Calculated properties

With GW (G₀W₀@PBE), we obtain for Ta2MoO8 (space group Cmm2) a calculated electronic band gap of 2.51 eV.
Calculations on Ce2MnIr2 (space group C2/m) with r²SCAN yield a total magnetic moment per atom of 0.22 μB per atom.
With mBEEF, we obtain for cubic TiFe$_4$Zn intermetallic (space group F-43m, #216) (+1.6% biaxial strain in the (110) plane, other dimensions held) (remark: doubtful) a calculated electronic band gap of 0.00 eV.
With r²SCAN, we obtain for orthorhombic BaSr$_2$Cu$_4$ intermetallic (space group Immm, #71) a ΔH$_f$ of -0.01 eV/atom.
With HSE06, we obtain for tetragonal Ni$_6$SiGe (space group P4/mmm, #123) (+1% uniaxial strain along [100]) a calculated electronic band gap of 0.00 eV.
With PBEsol, we obtain for rhombohedral gallium aluminum phosphide (GaAlP$_2$) (space group R3m, #160) a hole effective mass (harmonic mean over directions) of 0.266 mₑ.
Calculations on Mg3Cd2Zn3O8 (space group Cm) (at 3 GPa) with WC yield a m$_e$* of 0.21 mₑ.
With HSE06, we obtain for CdP2 (space group Pna21) (at 4 GPa) a calculated electronic band gap of 2.13 eV. Experimentally, CdP2 (phase not stated) at ambient pressure has a band gap of 2.02 eV.
With HSE06, we obtain for orthorhombic Co$_2$Pd$_2$Cu$_3$ intermetallic (space group Imm2, #44) (+1% uniaxial strain along [100]) a near-Fermi-level density of states (DOS, window half-width ≈ 0.2 eV) of 0.286 states/eV per atom, a spin polarisation of the electronic states near the Fermi level of -30.63 % and a maximum atom-resolved spin moment of 2.415 Bohr magnetons.
Calculations on orthorhombic Na$_2$HgSnS$_2$Te$_2$ (space group Fmm2, #42) (+1% uniaxial strain along [001]) with PET-MAD-S 1.6 (machine-learned potential) yield a volume of 32.5 A^3/atom.
Calculations on tetragonal Mn$_5$Pb$_2$Al intermetallic (space group I4/mmm, #139) with PBEsol yield a ΔH$_f$ of 0.42 eV/atom.
With r2SCAN+SOC, we obtain for trigonal Li$_2$CdSTe (space group P3m1, #156) (+3% biaxial strain in the (0001) plane) a m$_e$* of 0.18 mₑ.
With HSE06, we obtain for orthorhombic manganese tin silicide (Mn$_5$Sn$_2$Si) (space group Cmmm, #65) (remark: doubtful: it includes the strain energy of another functional's geometry) a ΔH$_f$ of 0.59 eV/atom.
With HSE12, we obtain for orthorhombic WAu$_3$ intermetallic (space group Pmmn, #59) (+1.5% uniaxial strain along [010]) a volume of 16.8 A^3/atom.
With MACE-MPA-0 (machine-learned potential), we obtain for orthorhombic Al$_5$P$_2$Sb$_3$ (space group Imm2, #44) (remark: without LO-TO splitting) a maximum zone-center phonon frequency (no LO-TO splitting) of 387 1/cm.
Calculations on Ga3PBi2 (space group P4/mmm) with N12 yield a ΔH$_f$ of 0.04 eV/atom.